Compound & Space group & Case & Theory & Result \\
\hline
orthorhombic iridium silicide Ir₂Si & Pnma, No. 62 & (010) face & PBEsol & surface energy 2.6 J/m² \\
tetragonal Sc-Co-Ru compound Sc₄Co₃Ru & P4/mmm, No. 123 & - & r2SCAN & density 6.03 g/cm³; energy above competing phases 5 meV/atom; cohesive energy 4.94 eV/atom; states at Fermi level 0.37 per eV per atom \\